Simulation summary

gas-phase reaction NiBr2 + H2 → NiHBr + HBr
functional: r2SCAN-D4//PBE0-D3(BJ)
remark: not checked against measurements; the saddle lies below the separated products; oxidative addition wasn't searched
activation enthalpy at 298 K (one step, from separated reactants): 124.9 kJ/mol

amorphous oxide with a metal composition of In:Ga:Zn = 3:1:1, O atom (neighbours Ga at 1.87 Å (which has 4 O), In at 2.20 Å (5 O), In at 2.26 Å (3 O), In at 2.43 Å (6 O); 3.08 Å from the defect) at an O vacancy (charge 0; the missing O was bonded to 2 In and 1 Zn; nearest metals In at 1.3 Å, In at 2.2 Å, Zn at 2.8 Å, Ga at 3.2 Å and In at 3.5 Å)
functional: LAK with a full core hole on r2SCAN geometries
remark: such values missed their lab check; a learned potential made the glass; includes a lasting rearrangement of the glass
shift of the onset of the O K-edge absorption (relative to the same atom without the defect): -0.25 eV
shift of the centroid of the O K-edge absorption (relative to the same atom without the defect): -0.67 eV

gaseous Mo(EtCp)H2⁻, quintet, anion of: (ethylcyclopentadienyl)dihydridomolybdenum
functional: ωB97X-D3(BJ)
remark: a ground state's spin is unsure
zero-point energy: 4.057 eV

amorphous oxide with a metal composition of In:Ga:Zn = 1:3:6, In atom (neighbours O at 2.10, 2.13, 2.17, 2.18 and 2.20 Å; nearest metal Ga at 3.06 Å; 5.06 Å from the defect) at an O vacancy (charge +1; the missing O was bonded to 1 Ga and 2 Zn; nearest metals Zn at 1.8 Å, Ga at 1.8 Å, Ga at 2.8 Å, Zn at 2.9 Å and Zn at 3.4 Å)
functional: LAK on r2SCAN geometries
remark: not checked against measurements; a learned potential made the glass; it may ionize in a larger cell; the isotropic part lacks core polarization; this form is never the stable one in HSE06
isotropic ¹¹⁵In hyperfine coupling: 87.0 MHz
principal ¹¹⁵In hyperfine value (smallest in size): 86.0 MHz
principal ¹¹⁵In hyperfine value (middle in size): 86.0 MHz
principal ¹¹⁵In hyperfine value (largest in size): 91.0 MHz

amorphous oxide with a metal composition of In:Ga:Zn = 3:1:2, O atom (bonded to 3 In and 1 Zn at 1.93 to 2.36 Å), defect-free quenched configuration #7
functional: HSE06 on r2SCAN geometries
remark: such values missed their lab check; a learned potential made the glass
quadrupole coupling C_Q of ¹⁷O: 3.41 MHz

aqueous-phase [Cu(NH<sub>2</sub>OH)(H<sub>2</sub>O)<sub>5</sub>]2+, octahedral, doublet, ligand bound by 1 amine N, protonated at O on N; ligand, in any protonation state: hydroxylamine
functional: B3LYP-D4/C-PCM with no outer waters
bond length from Cu to the ligand's amine N: 2.009 Å
shortest bond length from Cu to water: 2.014 Å
longest bond length from Cu to water: 2.367 Å

C<sub>6</sub>H<sub>6</sub>/t-MoSi<sub>2</sub>(112) (Si-terminated)
functional: optB88-vdW//rev-vdW-DF2
remark: the same calculation in rev-vdW-DF2 missed its lab check on binding energies
harmonic free energy of adsorption at 10 Pa (200 °C): 0.41 eV
harmonic free energy of adsorption at 10 Pa (300 °C): 0.67 eV
harmonic free energy of adsorption at 10 Pa (400 °C): 0.94 eV

unimolecular decomposition PtH<sub>2</sub>⁻ → H⁻ + PtH in vacuum
functional: ωB97M-V//ωB97X-D3(BJ)
remark: not checked against measurements; includes a large, rough spin-orbit shift
dissociation energy at 0 K: 2.99 eV

amorphous InGaZnO<sub>4</sub>, O atom (bonded to 2 In and 1 Zn; 3.47 Å from the defect) at an O vacancy (charge +2; the missing O was bonded to 1 In, 1 Ga and 1 Zn; nearest metals In at 2.1 Å, Ga at 2.3 Å, Zn at 2.4 Å, In at 3.0 Å and In at 3.4 Å)
functional: LAK on r2SCAN geometries
remark: such values missed their lab check; a learned potential made the glass
quadrupole coupling C_Q of ¹⁷O: 3.02 MHz

Si-doped wurtzite AlN with Si on 6.25% of cation sites and charge-compensating vacancies on 2.08% of cation sites, (0001) layer biaxially strained by +3%, one quasi-random Al<sub>44</sub>Si<sub>3</sub>N<sub>48</sub> structure, one polar domain
functional: r²SCAN
remark: not checked against measurements
piezoelectric constant e33: 2.08 C/m²
piezoelectric constant e31: -0.40 C/m²
piezoelectric constant e15: -0.11 C/m²
piezoelectric constant e31,f of a clamped film: -1.11 C/m²

a shorted capacitor of wurtzite Al0.67Sc0.33N (0001) between Mo(110) electrodes, 10 cation planes thick, ordered alloy with zigzag chains of the rarer cation, bcc Mo strained to fit the film, abrupt single-domain model
functional: TASK on r2SCAN+rVV10 geometries
remark: the same calculation in HSE06 missed its lab check
electron barrier (interface that the polarization points away from): 1.35 eV
electron barrier (interface that the polarization points toward): 1.79 eV
hole barrier (interface that the polarization points away from): 2.62 eV
hole barrier (interface that the polarization points toward): 2.18 eV

amorphous SiO2 with 4.1 Si-CH3 per nm², surface C atom (bonded to 3 H, and to F of the adsorbate; 2.6 Å below the adsorbate-free surface's top heavy atom) beside reacted F2 (split into F (on Si) and CH3F (with CH3 from the slab, with no bond to the surface)), coverage 0.69 per nm²
functional: r2SCAN on r2SCAN+rVV10 geometries
remark: one small patch, and a learned potential made the glass; other products may be lower
Bader charge of C (ground state): 0.52 e
Bader charge of C (with the core hole, counting its charge): -0.46 e

gas-phase ion-pair formation e⁻ + BMe2Cl → BMe2⁺ + Cl⁻ + e⁻
functional: CCSD(T)//ωB97X-D3(BJ)
remark: not checked against measurements
thermochemical threshold energy at 0 K: 7.88 eV

tetragonal Sc<sub>2</sub>MgGa<sub>2</sub> (P4/mbm), r2SCAN-relaxed structure
functional: r2SCAN with spin–orbit coupling + Boltzmann transport with a constant mean free path
remark: the same calculation in r2SCAN missed its lab check
ordinary weak-field Hall coefficient at 295 K (negative if electron-like) (field along a): 2.85 ×10⁻¹⁰ m³/C
ordinary weak-field Hall coefficient at 295 K (negative if electron-like) (field along c): -5.48 ×10⁻¹⁰ m³/C
ordinary weak-field Hall coefficient at 295 K (negative if electron-like) (averaged over directions): 0.075 ×10⁻¹⁰ m³/C

tetragonal niobium phosphide (NbP) (I4<sub>1</sub>md), free-standing wire, 0.61 nm across and running along [100],, Nb<sub>3</sub>P<sub>3</sub> per period, 6 atoms in total
functional: r²SCAN
density of states at the Fermi level: 0.638 states/(eV atom)

Gd/Ta co-substituted Pca2₁ Hf<sub>0.5</sub>Zr<sub>0.5</sub>O<sub>2</sub> (Gd on 3.12% of cation sites, Ta on 3.12% of cation sites), zero stress, single Hf<sub>15</sub>Zr<sub>15</sub>GdTaO<sub>64</sub> SQS, single domain, axis 1 ∥ long axis, axis 3 ∥ P (fluorite reference)
functional: HSE06
remark: not checked against measurements
piezoelectric constant d33: -1.8 pm/V
piezoelectric constant d31: -4.8 pm/V
piezoelectric constant d32: -1.8 pm/V
piezoelectric constant d15: -4.0 pm/V
piezoelectric constant d24: 6.5 pm/V
piezoelectric constant d33,f of a clamped film (along c): -3.57 pm/V